{"formula": "fluorine-passivated α-Al₂O₃(0001) with 15.3 fluorine atoms per nm²", "case": "reaction Al* + TMEDA(g) → Al(TMEDA)* (TMEDA = tetramethylethylenediamine) at a top Al atom (originally bonded to 3 O and 3 F), surface area of 1.37 nm² per cell", "xc": "RPBE//r²SCAN+rVV10", "remark": "not checked against measurements; a state may be metastable", "reaction energy of the ligand's uptake [eV]": 0.73}
{"formula": "Cl-covered monoclinic HfO₂(1̄11), 9.2 Cl atoms/nm²", "case": "reaction HfBr2* + Cl* + HBr(g) → HfBr3* + HCl(g) at a top Hf atom (originally bonded to 4 O and 3 Cl), surface area of 1.31 nm² per cell", "xc": "rev-vdW-DF2//r²SCAN+rVV10", "remark": "not checked against measurements; includes the strain of a crowded layer; may include a rearrangement of the surface", "reaction energy of the ligand's uptake [eV]": 0.03}
{"formula": "interstitial H in amorphous In-Ga oxide (In:Ga = 1:1)", "case": "180-atom sample no. 7, Fermi level at the conduction band minimum, against ½H2", "xc": "HSE06 (relaxed in HSE06)", "remark": "a learned potential made the glass; the activation energy is too high, to judge by measurements", "lowest formation energy plus long-range migration barrier (charge +1) [eV]": 0.38}
{"formula": "the reaction Mo(acac)3* → Mo(CH3C(O)CC(CH3)O)(acac)2* + H* on Mo(110)", "case": "acac: acetylacetonate", "xc": "optB88-vdW//rev-vdW-DF2", "remark": "this method puts whole depositions too far uphill", "reaction energy (each species adsorbed separately) [eV]": -0.25}